| crystal | symmetry | case | functional | cost of replacing a hole by a proton [eV] |
|---|---|---|---|---|
| ordered Hf0.5Ti0.5O2 | Pca21 | H_i defect | derived from the study of a defect (r2SCAN, against HSE06's band edges), and from the study of self-trapping (r2SCAN, with the carrier's self-interaction removed) | -1.53 |
| LiZr2Sn3TaO13 | P21 | - | derived from the study of a defect (r2SCAN, against HSE06's band edges), and from the study of self-trapping (r2SCAN, with the carrier's self-interaction removed) | -2.04 |
| BaTi3O7 | C2/c | - | derived from the study of a defect (r2SCAN, against HSE06's band edges), and from the study of self-trapping (r2SCAN, with the carrier's self-interaction removed) | -1.98 |
| hexagonal ErGaO3 | - | - | derived from the study of a defect (r2SCAN, against HSE06's band edges), and from the study of self-trapping (r2SCAN, with the carrier's self-interaction removed) | -0.96 |
| orthorhombic Sc2W3O12 | - | - | derived from the study of a defect (r2SCAN, against HSE06's band edges), and from the study of self-trapping (r2SCAN, with the carrier's self-interaction removed) | -1.74 |
| KAl3O5 | P212121 | - | derived from the study of a defect (r2SCAN, against HSE06's band edges), and from the study of self-trapping (r2SCAN, with the carrier's self-interaction removed) | -1.22 |
| Sr2Sc2O5 | C2/m | interstitial H | derived from the study of a defect (r2SCAN, against HSE06's band edges), and from the study of self-trapping (r2SCAN, with the carrier's self-interaction removed) | -0.99 |
| ZnScGaO4 | P2/m | - | derived from the study of a defect (r2SCAN, against HSE06's band edges), and from the study of self-trapping (r2SCAN, with the carrier's self-interaction removed) | -0.97 |
| GaWO4F | C2/c | - | derived from the study of a defect (r2SCAN, against HSE06's band edges), and from the study of self-trapping (r2SCAN, with the carrier's self-interaction removed) | -2.12 |